Simulation summary

Q: What does r2SCAN give for Rb2KAlF6 in Fm-3m?
A: The energy of formation is -3.5 eV per atom.

Task: estimate the r2SCAN result for Co2Ni3Se7Zn2 in No. 5.
Answer: energy of formation -0.4 eV per atom

Task: estimate the r2SCAN result for CaMgN4Sn2 in No. 166.
Answer: energy of formation -0.5 eV per atom

Q: What does PBE give for MnAlGe in P4/nmm?
A: The energy of formation is -0.1 eV per atom.

Q: What does r2SCAN+rVV10 give for AgHgSeTeTl in No. 36?
A: The energy of formation is -0.2 eV per atom.

Q: What does r2SCAN+U give for Cl9Fe2Na7O2 in No. 12?
A: The energy of formation is -1.8 eV per atom.

Task: estimate the r2SCAN result for Rh5Si3 in Pbam.
Answer: energy of formation -0.8 eV per atom

Q: What does r2SCAN give for GdOsSi in No. 129?
A: The energy of formation is -0.7 eV per atom.

Task: estimate the r2SCAN+rVV10 result for HfO3Rb2 in No. 63.
Answer: energy of formation -2.7 eV per atom

Q: What does r2SCAN give for AlNiSc in No. 74?
A: The energy of formation is -0.6 eV per atom.

Task: estimate the r2SCAN+rVV10 result for As2BaMn2 in No. 164.
Answer: energy of formation -0.9 eV per atom

Task: estimate the PBE result for Ir2Sb in No. 225.
Answer: energy of formation 0.2 eV per atom

Q: What does HSEsol give for BiBr3O3Sr3 in No. 160?
A: The energy of formation is -2.3 eV per atom.

Task: estimate the r2SCAN result for BaCo4KP4 in No. 65.
Answer: energy of formation -0.7 eV per atom

Task: estimate the r2SCAN+U result for Lu4V3MoO14 in R-3m.
Answer: energy of formation -3.1 eV per atom

Task: estimate the r2SCAN+rVV10 result for Ca2InS4Sc in No. 65.
Answer: energy of formation -2.0 eV per atom

Task: estimate the r2SCAN result for SmIr2P2 in P4/nmm.
Answer: energy of formation -1.1 eV per atom

Q: What does r2SCAN give for WMoF6 in P31c?
A: The energy of formation is -2.4 eV per atom.

Q: What does r2SCAN give for FeGeMn3Sb in No. 25?
A: The energy of formation is -0.1 eV per atom.

Q: What does r2SCAN give for PdSb2TiV4 in No. 115?
A: The energy of formation is -0.3 eV per atom.

Q: What does r2SCAN+rVV10 give for GeI3Tl in No. 62?
A: The energy of formation is -0.5 eV per atom.

Q: What does r2SCAN give for NaLiCuSb in F-43m?
A: The energy of formation is -0.4 eV per atom.

Task: estimate the r2SCAN+U result for CrO8P2Th in No. 2.
Answer: energy of formation -2.9 eV per atom

Task: estimate the r2SCAN result for MnV2Te3 in P-3m1.
Answer: energy of formation -0.5 eV per atom

Task: estimate the PBE result for Co2Cu3La in No. 191.
Answer: energy of formation 0.0 eV per atom

Q: What does r2SCAN+rVV10 give for AgCl6PbU in No. 147?
A: The energy of formation is -1.7 eV per atom.

Task: estimate the r2SCAN result for Au2LiNaSi2 in No. 44.
Answer: energy of formation -0.3 eV per atom

Q: What does r2SCAN+U+rVV10 give for Mn2SnBr6 in Pnnm?
A: The energy of formation is -1.1 eV per atom.

Task: estimate the r2SCAN+rVV10 result for LaSiTe3 in No. 148.
Answer: energy of formation -0.9 eV per atom

Task: estimate the r2SCAN+U result for zircon-type CrO4Sm.
Answer: energy of formation -2.8 eV per atom

Q: What does r2SCAN+D4 give for La(OH)3·H2O in Cm?
A: The energy of formation is -1.7 eV per atom.

Task: estimate the r2SCAN result for YMnO3 in P63cm.
Answer: energy of formation -3.0 eV per atom